Computed values

We ran r2SCAN + SOC on C14H10BrN3O3 (No. 1) and found that its SOC-induced valence-band spin splitting is 0.00 meV and its spin splitting Δ_CB is 0.00 meV.
We ran r²SCAN on BaPdZn2 (R3m) and found that its intensity reflection coefficient at 450 nm is 46 %, its intensity reflection coefficient at 550 nm is 62 %, its intensity reflection coefficient at 633 nm is 64 % and its intensity reflection coefficient at 650 nm is 64 %.
When Ni3Fe2Ti(PO4)6 (No. 146) is calculated with r2SCAN+U, the average net Bader charge per Ni atom is 1.52 e, the average net Bader charge per Fe atom is 2.06 e, the average net Bader charge per Ti atom is 2.46 e, the average net Bader charge per P atom is 3.90 e and the average net Bader charge per O atom is -1.44 e.
We ran r²SCAN on SrMgInSn2 (I-4m2) and found that its mean interband ε″ (800–2500 nm) is 19.
We ran HSE on CsRbMnF6 (No. 216) and found that its calculated energy band gap is 5.58 eV.
When Gd3Pd6Sb5 (No. 59) is calculated with r²SCAN, the net magnetization is 0.51 μ_B/atom.
We ran r²SCAN on AuGaSn3 (No. 15) and found that its electronic density of states at the Fermi level N(E_F) is 0.42 per eV per atom.
When RbBe2Br5 (No. 5) is calculated with r2SCAN+rVV10, the E(VB) − E(VB−1) is 0.00 eV.
When KAuBr2 (No. 166) is calculated with r2SCAN+rVV10, the DOS effective mass m_d* of the conduction band is 0.61 m₀, the N_c at room temperature is 1.2e+19 per cm³, the splitting between the lowest and second-lowest conduction bands is 2.80 eV, the m_h* is 2.6 m₀, the valence-band density-of-states effective mass is 5.2 m₀ and the valence band effective density of states N_v at room temperature is 3e+20 per cm³.
When La2MnZnC (No. 123) is calculated with r²SCAN, the incompressibility is 70 GPa.
We ran r²SCAN on MgHfIrPt (F-43m) and found that its average net Bader charge per Mg atom is 1.62 e, its average net Bader charge per Hf atom is 1.86 e, its average net Bader charge per Ir atom is -1.81 e and its average net Bader charge per Pt atom is -1.68 e.
When NbIrGa (No. 189) is calculated with r²SCAN, the average net Bader charge per Nb atom is 1.23 e, the average net Bader charge per Ir atom is -1.40 e and the average net Bader charge per Ga atom is 0.17 e.
When In4SnTe3 (No. 140) is calculated with r2SCAN+rVV10, the plasmonic figure of merit −ε′/ε″ at 633 nm is 0.02, the solar absorptance at zero transmittance is 38 %, the fraction of daylight transmitted by a 10-nm-thick film is 10 %, the spectral extent of optical hyperbolicity is 0.00 eV and the mean interband ε″ (800–2500 nm) is 28.
When Ca7Mg (I4/mmm) is calculated with r²SCAN, the unscreened free-carrier plasma energy ħω_p is 3.73 eV, the lowest of the three principal unscreened plasma energies is 3.54 eV, the lowest plasmon energy ħω_pl is 4.21 eV, the energy width of the transparent range above the plasmon is 0.00 eV, the plasmonic figure of merit −ε′/ε″ at 633 nm is 2.3 and the solar absorptance at zero transmittance is 24 %.
When La3YSe6 (No. 14) is calculated with r2SCAN+rVV10, the electron occupation of the 5d subshell per lanthanum atom is 1.7, the electron occupation of the 4f subshell per lanthanum atom is 0.2, the barycentre of the filled part of the La 4f band referenced to the valence band edge E_v is -1.20 eV, the electron occupation of the 4d subshell per yttrium atom is 1.8, the electron occupation of the 4p subshell per selenium atom is 4.7 and the barycentre of the filled part of the Se 4p band referenced to the valence band edge E_v is -1.71 eV.
When the 119Sn Mössbauer spectrum of PdPtAgSn (F-43m) is calculated with r²SCAN, the Sn Mössbauer isomer shift with respect to CaSnO3 or SnO2 is 1.39 mm/s and the nuclear quadrupole splitting of Sn is 0.00 mm/s.
We ran r²SCAN on Sc2AlSi2 (No. 12) and found that its intensity reflection coefficient at 450 nm is 51 %, its intensity reflection coefficient at 550 nm is 52 %, its intensity reflection coefficient at 633 nm is 53 % and its intensity reflection coefficient at 650 nm is 53 %.
We ran r²SCAN on Ti6RuRh5 (No. 71) and found that its average net Bader charge per Ti atom is 1.45 e, its average net Bader charge per Ru atom is -1.41 e and its average net Bader charge per Rh atom is -1.45 e.
We ran r²SCAN on MgPt9In2 (No. 123) and found that its intensity reflection coefficient at 450 nm is 60 %, its intensity reflection coefficient at 550 nm is 69 %, its intensity reflection coefficient at 633 nm is 63 % and its intensity reflection coefficient at 650 nm is 61 %.
We ran r2SCAN+rVV10 on Zn2OsCl8 (No. 2) and found that its volume is 22.9 Å³ per atom.
We ran r2SCAN + SOC on CrRu3Ga2 (No. 123) and found that its magnetic anisotropy constant K is 1.18 MJ/m³, its MAE is 0.59 meV per magnetic atom, its magnetocrystalline anisotropy field μ₀H_A is 14 T, its κ (magnetic hardness) is 5.77, its theoretical maximum energy product is 9 kJ/m³ and its spin magnetization is 0.21 T.
When Cs5PaS5 (No. 5) is calculated with r2SCAN+rVV10 shifted to the HSE06 gap, the refractive index n along [010] at λ = 589 nm is 2.01, the n (λ = 589 nm, E at 33° to a) is 2.08 and the refractive index at 589 nm at 53° to the c axis is 2.10.
When gillespite-type CaCrSi4O10 is calculated with r2SCAN+U, the DOS effective mass m_d* of the conduction band is 0.67 m₀, the N_c at room temperature is 1.4e+19 per cm³, the energy difference from the first conduction band to the next with the same spin is 0.35 eV, the valence-band density-of-states effective mass is 37 m₀, the valence band effective density of states N_v at room temperature is 5.7e+21 per cm³ and the valence-band separation E_v1 − E_v2 within the VBM spin channel is 0.00 eV.
When C18H32CuN2O16 (No. 2) is calculated with HSE, the max abs(m) in Cu atomic spheres is 0.79 Bohr magnetons.